{"compound": "α-gallium sesquioxide", "space_group": "R-3c", "system": "chlorine interstitial (Cl_i)", "method": "DFT (r2SCAN)", "Q_Bader(Cl), q = +5 [e]": 1.94, "Q_Bader(Cl), q = +3 [e]": 0.87, "Q_Bader(Cl), q = +1 [e]": -0.63}
{"compound": "indium mononitride", "system": "chlorine replacing nitrogen (Cl_N)", "method": "DFT (r2SCAN)", "Q_Bader(Cl), q = +2 [e]": -0.68}
{"compound": "hexagonal lanthanum sesquioxide", "system": "chlorine interstitial (Cl_i)", "method": "DFT (r2SCAN)", "remark": "this charge state isn't settled", "Q_Bader(Cl), q = -1 [e]": -0.72}
{"compound": "trigonal Te", "space_group": "P3121", "system": "Cl on Te's site", "method": "r2SCAN+rVV10", "Q_Bader(Cl), q = +1 [e]": -0.57, "Q_Bader(Cl), q = 0 [e]": -0.57, "Q_Bader(Cl), q = -1 [e]": -0.58}
{"compound": "Cl on N's site in a stack of monoclinic ZrO2(010) between TiN(001) electrodes with 5.5 more O per nm²", "system": "outermost electrode layer at interface 1, site coordinated by 5 Ti, 9.2×10¹³ cm⁻²", "method": "LAK", "remark": "one site in one model", "Q_Bader(Cl) [e]": -0.77}
{"compound": "4H-carborundum", "system": "chlorine interstitial (Cl_i)", "method": "DFT (r2SCAN)", "Q_Bader(Cl), q = +1 [e]": -0.60, "Q_Bader(Cl), q = 0 [e]": -0.65, "Q_Bader(Cl), q = -1 [e]": -0.62}
{"compound": "diarsenic triselenide", "space_group": "C2/m", "system": "chlorine replacing selenium (Cl_Se), Wyckoff letter i, multiplicity 4, bonded to 3 As, mean bond length 2.62 Å", "method": "r2SCAN+rVV10", "Q_Bader(Cl), q = +1 [e]": -0.56, "Q_Bader(Cl), q = -1 [e]": -0.54}
{"compound": "InAl7N8", "space_group": "Cm", "system": "interstitial Cl, an ordered alloy", "method": "DFT (r2SCAN)", "Q_Bader(Cl), q = +1 [e]": -0.35, "Q_Bader(Cl), q = 0 [e]": -0.83, "Q_Bader(Cl), q = -1 [e]": -1.00}